transition-state theory on r2SCAN+rVV10 run on a-SiO2 with a surface OH coverage of 4.1 per nm², reaction Ru(chd)(CO)3 → Ru(chd)(CO)2* + CO (Ru(chd)(CO)3 = tricarbonyl(1,3-cyclohexadiene)ruthenium) at a full inhibitor layer of bis(dimethylamino)dimethylsilane (bound by SiMe2(NMe2)2 + H* → SiC4H12N* + C2H7N; 2.1 per nm²), less one molecule per cell,, A = 1.45 nm², P = 10 Pa (remark: not checked against measurements; one patch of a glass that a learned potential made; the reference layer relaxed to a lower form; the slab has a lower form; with estimated vibrations) finished: Arrhenius activation energy of the reaction from the adsorbed state at 250 °C = 1.66 eV, log10(A / s⁻¹) for the reaction from the adsorbed state at 250 °C = 14.5, log10(k/s⁻¹) from the adsorbed state at 250 °C = -1.5, log10(k_rev/s⁻¹) at 250 °C = 10.4, Ea,des of the gaseous product at 250 °C (Arrhenius) = 0.24 eV, log10(A_des / s⁻¹) for the gaseous product at 250 °C = 13.5